Computed values

| crystal | system | theory | remark | log10 of the rate constant in s⁻¹ for reaction from the adsorbed state at 25 °C | log10 of the rate constant in s⁻¹ for reaction from the adsorbed state at 250 °C | log10 of the rate constant in s⁻¹ for reaction from the adsorbed state at 600 °C |
|---|---|---|---|---|---|---|
| α-quartz SiO2(0001) with 9.7 geminal silanols per nm² | etch step (*O)2SiF2 + HF(g) + MeOH(g) → (*O)SiF3 + *OH + CH3OH(g) (HF breaking the Si-O back bond, with MeOH as the proton's relay), 1.44 nm² cell | transition-state theory on RPBE//r2SCAN+rVV10 | r2SCAN+rVV10 missed its lab check on barriers; a higher saddle may lie on the way; a lower path may exist; this method's largest rise lies between other states | -25.3 | -9.6 | -1.2 |